With r²SCAN, we obtain for an O atom (bonded to 1 In and 2 Ga; 3.54 Å from the defect) at interstitial H (charge +1; as a hydroxyl; nearest metals Ga at 2.4 Å, Ga at 2.6 Å, Ga at 2.9 Å, Ga at 2.9 Å and In at 3.1 Å) in amorphous oxide of In and Ga in the atomic ratio 1:5 (remark: not checked against measurements; a learned potential made the glass; includes a lasting rearrangement of the glass; without the cell's charged background, about 0.2 eV higher per unit of positive charge; with the core hole its sign may differ) an O 1s XPS binding energy shift (initial-state approximation) referenced to the mean of all O sites in the defect-free film of -0.20 eV and a defect-induced initial-state shift in the O 1s binding energy of the same atom of 0.17 eV.
Calculations on the pair of an off-centre F in a vacant Ru site and a substitutional S on the Ru site in Ru [P63/mmc] (separated by 2.53 Å, their lattice sites by 2.71 Å, no host atom adjacent to both, 3 Ru around F, 96-site supercell) with r²SCAN yield a relaxation volume change ΔV_rel on pairing of -0.1 Å³, a max. displacement of a matrix atom of 0.13 angstrom, a QTAIM atomic charge q(F) of -0.71 e, a shortest fluorine-ruthenium distance of 2.16 angstrom, a displacement of F from the ideal lattice site of 0.89 angstrom and a QTAIM atomic charge q(S) of -0.50 e.
With r²SCAN+rVV10, we obtain for one Kr atom in non-crystalline Al2SiO5 (site of lowest insertion energy in one supercell, nearest atom of the unperturbed glass 2.42 Å from its center, tightest contact Kr–O 2.79 Å, thermal motion neglected) (remark: a learned potential made the glass; bonds of the glass change) a Bader topological charge of Kr of 0.01 e, a largest single-atom displacement of the glass network of 0.39 angstrom and a glass strain energy of 0.31 eV.
Calculations on the reaction O-H* + SiH2Cl2 → O-SiH2Cl* + HCl (first ligand exchange) on chlorinated α-Al2O3(0001) (5.1 nm⁻² terminal Cl, 5.1 nm⁻² bridging OH) (periodic cell with a 1.37 nm² cross section) with transition-state theory on HSE06-D3(BJ)//r²SCAN+rVV10 (remark: r2SCAN+rVV10 missed its lab check on barriers) yield a log10 of the number of barrier crossings per second per free site from the gas at 1 Torr and 100 °C of -23.3, a log10 of the number of barrier crossings per second per free site from the gas at 1 Torr and 200 °C of -18.4, a log10 of the number of barrier crossings per second per free site from the gas at 1 Torr and 300 °C of -15.1, a log10 of the number of barrier crossings per second per free site from the gas at 1 Torr and 400 °C of -12.8, a log10(k/s⁻¹) from the adsorbed state at 100 °C of -16.0 and a log10(k/s⁻¹) from the adsorbed state at 200 °C of -10.2.